| crystal | symmetry | case | theory | result |
|---|---|---|---|---|
| rhombohedral Y3Ag3ZrTe8 | R-3m | - | GGA-PBEsol | average volume per atom 29.1 A^3/atom |
| monoclinic ordered YTa0.5Nb0.5Se4 | C2 | - | GGA-PBEsol | lowest zone-center optical phonon frequency (negative if imaginary) 43.63 1/cm |
| LuAt3 | Cmcm | - | rVV10 | average volume per atom 41.5 A^3/atom |
| rhombohedral SrAu2Zn | R-3m | using the SrRh2Zn cell parameters | GGA-PBEsol | electron-phonon resistivity at 300 K 11.3 μΩ cm |